Calculated properties

compound  space group  system  theory  remark  result  measured
TaWMo2  P2/m  -  PET-OMAD-S (machine-learned potential)  -  lowest zone-center optical phonon frequency (negative if imaginary) 135.1 cm⁻¹  -
tetragonal IrNa4O4  #87  at 5 GPa  GGA-PBE  -  lowest zone-center optical phonon frequency (negative if imaginary) 162.0 cm⁻¹  -
cubic Cd4TeSe3  #215  on the lattice of Hg4TeSe3  PBEsol+D3  -  lowest zone-center optical phonon frequency (negative if imaginary) 29.56 cm⁻¹  -
trigonal Zn2PBr  #156  -  PBE+D3(BJ)  -  lowest zone-center optical phonon frequency (negative if imaginary) 50.43 cm⁻¹  -
trigonal ZnSiN2  #156  -0.75% biaxial strain in the (0001) plane  GGA-PBEsol  -  lowest zone-center optical phonon frequency (negative if imaginary) 161.5 cm⁻¹  -
tetragonal SnInTe2  #123  -  GGA-PBEsol  -  lowest zone-center optical phonon frequency (negative if imaginary) 30.01 cm⁻¹  -
cubic NaO3F  #198  -  SevenNet-l3i5 (machine-learned potential)  -  lowest zone-center optical phonon frequency (negative if imaginary) -78.22 cm⁻¹  -
zinc-blende BP  F-43m  -0.5% uniaxial strain along [111]  GGA-PBEsol  -  lowest zone-center optical phonon frequency (negative if imaginary) 812.7 cm⁻¹; mean high-frequency relative permittivity 9.304  unstrained BP (zincblende, F-43m): electronic permittivity 8.6
ZnSe  -  +1.5% biaxial strain in the (001) plane  GGA-PBE  -  lowest zone-center optical phonon frequency (negative if imaginary) 208.6 cm⁻¹  -
monoclinic BiAlPd2Mn4  #8  -  PET-OMat-S (machine-learned potential)  not the ground state  lowest zone-center optical phonon frequency (negative if imaginary) 63.80 cm⁻¹  -
monoclinic ScYSi2O7  #5  +1% uniaxial strain along [100]  GGA-PBEsol  -  lowest zone-center optical phonon frequency (negative if imaginary) 122.5 cm⁻¹; mean high-frequency relative permittivity 3.465; direction-averaged n(0) 1.861  -
B1 NaF  -  -1% uniaxial strain along [110]  vdW-DF-cx  -  lowest zone-center optical phonon frequency (negative if imaginary) 231.9 cm⁻¹  -